Computed values

- rhombohedral In2Rh15La2 (R-3m): r²SCAN heat of formation -0.3 eV/atom
- PbSb2Te4 (R-3m): r2SCAN+rVV10 heat of formation -0.2 eV/atom
- monoclinic Hf5Bi2S13 (P2/m): r2SCAN+rVV10 heat of formation -1.4 eV/atom
- YTiSb (I4/mmm): PBE heat of formation -0.7 eV/atom